Simulation summary

At the ωB97M-V/C-PCM//B3LYP-D4 level, the aqueous cleavage of the Si-O bond of SiF3-OSiH3 (a cluster model of SiO2) by H2O2 (keeping its O-O bond) (3 further explicit waters, etchant at 1 mol/L, an alternative to the lowest path found, associative path) (remark: this method missed its lab check) shows a Gibbs energy of activation at 25 °C taken as the largest increase from the reactants or any preceding minimum of 77.5 kJ/mol.
At the r²SCAN-D4/SMD//B3LYP-D4 level, the aqueous cleavage of the Ge-N bond of GeF3-NHGe(OH)3 (a cluster model of the oxidised surface of a nitride of Ge) by HF with H3O⁺ (3 further explicit waters, etchant at 1 mol/L, its parts already together, associative path) (remark: this method missed its lab check; rough, as its top isn't a saddle) shows a Gibbs energy of activation at 25 °C taken as the largest increase from the reactants or any preceding minimum of 47.2 kJ/mol and a per-bond log10 TST rate (rate in s⁻¹) for 1 M preassociated etchant at T = 25 °C of 4.5.
At the LC-ωPBE-D3(BJ)/SMD//B3LYP-D4 level, the breaking by water, helped by H₃PO₄, of the Si-Si bond of an edge SiF₂-Si on a ten-atom silicon cage capped with H (a (100)-face cluster model of silicon), in aqueous solution (with 3 extra explicit water molecules and 1 M etchant, via an associative route other than the lowest route identified) (remark: this method missed its lab check) shows a Gibbs energy of activation at 25 °C taken as the largest increase from the reactants or any preceding minimum of 94.4 kJ/mol.
At the r²SCAN-D4/SMD//B3LYP-D4 level, the reaction of neutral HF with SiF₃-C₆H₅ in water that breaks the Si-C bond (cluster model of an as-made or post-plasma low-k film) (3 additional explicit H₂O, etchant at 1 mol L⁻¹, associative reaction path) (remark: this method missed its lab check) shows a Gibbs energy of activation at 25 °C taken as the largest increase from the reactants or any preceding minimum of 93.3 kJ/mol and a lg(k/s⁻¹) per bond from Eyring theory at 25 °C and c(etchant) = 1 mol/L of -3.6.
At the PBE0-D3(BJ)/SMD//B3LYP-D4 level, the cleavage of the Si–O bond by NH₃ in water for the Si(OSiH₃)₃-OH cluster model of SiO₂ (3 additional explicit H₂O, etchant at 1 mol L⁻¹, associative reaction path) (remark: this method missed its lab check) shows a Gibbs energy of activation at 25 °C taken as the largest increase from the reactants or any preceding minimum of 127.9 kJ/mol and a lg(k/s⁻¹) per bond from Eyring theory at 25 °C and c(etchant) = 1 mol/L of -9.6.
At the PBE0-D3(BJ)/SMD//B3LYP-D4 level, the aqueous cleavage of the Si-N bond of Si(NH2)2(OH)-NHSiH3 (a cluster model of silicon nitride) by OH⁻ (2 further explicit waters, etchant at 1 mol/L, associative path) (remark: this method missed its lab check; ωB97M-V's Si-N barriers are far below those from measured etch rates) shows a Gibbs energy of activation at 25 °C taken as the largest increase from the reactants or any preceding minimum of 67.7 kJ/mol and a lg(k/s⁻¹) per bond from Eyring theory at 25 °C and c(etchant) = 1 mol/L of 0.9.
At the r²SCAN-D4/SMD//B3LYP-D4 level, the aqueous cleavage of the Si-Si bond of Si(OH)3-Si(SiH3)(GeH3)2 (a cluster model of SiGe) by HF2⁻ (3 further explicit waters, etchant at 1 mol/L, associative path) (remark: this method missed its lab check) shows a Gibbs energy of activation at 25 °C taken as the largest increase from the reactants or any preceding minimum of 52.2 kJ/mol and a lg(k/s⁻¹) per bond from Eyring theory at 25 °C and c(etchant) = 1 mol/L of 3.6.
At the PBE0-D3(BJ)/SMD//B3LYP-D4 level, the aqueous cleavage of the Si-O bond of SiF-O at a corner of the prism Si6O9, on the edge between its two triangles, whose other corners bear H (a cluster model of SiO2) by H3PO4 (3 further explicit waters, etchant at 1 mol/L, an alternative to the lowest path found, associative path) (remark: this method missed its lab check) shows a Gibbs energy of activation at 25 °C taken as the largest increase from the reactants or any preceding minimum of 77.3 kJ/mol.
According to ωB97M-V/SMD//B3LYP-D4, the cleavage of the Sn–O bond by HF in water for the Sn(OH)₂F-OSn(OH)₃ cluster model of SnO₂ (explicit solvation by 3 further H2O, 1 mol dm⁻³ etchant, mechanism in which the metal first coordinates the new ligand) (remark: this method missed its lab check; the metal has fewer neighbors than in many solids, so may react far more easily than its film; the metal may hold too few waters; ωB97M-V's barriers on metals are below measured ones; forms with a further bridge, which can be much lower, were left out) has a Gibbs energy of activation at 25 °C taken as the largest increase from the reactants or any preceding minimum of 54.0 kJ/mol and a lg(k/s⁻¹) per bond from Eyring theory at 25 °C and c(etchant) = 1 mol/L of 3.3.
At the r²SCAN-D4/SMD//B3LYP-D4 level, Si-Si bond cleavage in Si(SiH₃)F₂-SiH₃ (a cluster model of silicon) by F⁻ in aqueous solution (with 2 extra explicit water molecules and 1 M etchant, via an associative route other than the lowest route identified) (remark: this method missed its lab check; rough, as a constrained structure stands in for a saddle) shows a Gibbs energy of activation at 25 °C taken as the largest increase from the reactants or any preceding minimum of 62.6 kJ/mol.
At the LC-ωPBE-D3(BJ)/SMD//B3LYP-D4 level, the aqueous cleavage of the Si-N bond of SiF3-NHSiF3 (a cluster model of silicon nitride) by OH⁻ (3 further explicit waters, etchant at 1 mol/L, an alternative to the lowest path found, associative path) (remark: this method missed its lab check; ωB97M-V's Si-N barriers are far below those from measured etch rates) shows a Gibbs energy of activation at 25 °C taken as the largest increase from the reactants or any preceding minimum of 80.3 kJ/mol.
At the LC-ωPBE-D3(BJ)/SMD//B3LYP-D4 level, the aqueous oxidation of the Ge-S bond of GeH2(OH)-SGeH3 (a cluster model of GeS2) by H2O2 (3 further explicit waters, etchant at 1 mol/L, an alternative to the lowest path found, multistep oxidation) (remark: this method missed its lab check) shows a Gibbs energy of activation at 25 °C taken as the largest increase from the reactants or any preceding minimum of 186.0 kJ/mol.
At the r²SCAN-D4/SMD//B3LYP-D4 level, the cleavage of the Mo–O bond by H₃PO₄ in water for the MoO₂(OH)-OMoO₂OH cluster model of MoO₃ (explicit solvation by 2 further H2O, 1 mol dm⁻³ etchant, mechanism in which the metal first coordinates the new ligand) (remark: this method missed its lab check; a lower path may exist; the metal has fewer neighbors than in many solids, so may react far more easily than its film; the metal may hold too few waters; ωB97M-V's barriers on metals are below measured ones; forms with a further bridge, which can be much lower, were left out) shows a Gibbs energy of activation at 25 °C taken as the largest increase from the reactants or any preceding minimum of 30.3 kJ/mol and a lg(k/s⁻¹) per bond from Eyring theory at 25 °C and c(etchant) = 1 mol/L of 7.5.
According to ωB97M-V/SMD//B3LYP-D4, the cleavage of the Sc–N bond by HCl in water for the ScF₂(H₂O)-NHSc(OH)₂(H₂O) cluster model of ScN (reactants plus 3 explicit H2O, preformed etchant complex conc. 1 M, incoming group attaches to the metal first) (remark: this method missed its lab check; the metal has fewer neighbors than in many solids, so may react far more easily than its film; the metal may hold too few waters; ωB97M-V's barriers on metals are below measured ones; forms with a further bridge, which can be much lower, were left out) has a Gibbs energy of activation at 25 °C taken as the largest increase from the reactants or any preceding minimum of 59.5 kJ/mol and a per-bond log10 TST rate (rate in s⁻¹) for 1 M preassociated etchant at T = 25 °C of 2.4.
According to r²SCAN-D4/SMD//B3LYP-D4, the aqueous cleavage of the Si-N bond of Si(NHSiH3)F2-NHSiH3 (a cluster model of silicon nitride) by F⁻ with NH4⁺ (3 further explicit waters, etchant at 1 mol/L, its parts already together, a second alternative to the lowest path found, associative path) (remark: this method missed its lab check; ωB97M-V's Si-N barriers are far below those from measured etch rates) has a Gibbs energy of activation at 25 °C taken as the largest increase from the reactants or any preceding minimum of 54.6 kJ/mol.
At the ωB97M-V/C-PCM//B3LYP-D4 level, the aqueous oxidation of the Si-Si bond of SiH(OH)-SiH2 in the ring SiH(OH)(SiH2)5 (a cluster model of amorphous silicon) by peracetic acid (3 extra explicit H2O, [etchant] = 1 M, multistep oxidation pathway) (remark: this method missed its lab check) shows a Gibbs energy of activation at 25 °C taken as the largest increase from the reactants or any preceding minimum of 92.6 kJ/mol and a lg(k/s⁻¹) per bond from Eyring theory at 25 °C and c(etchant) = 1 mol/L of -3.4.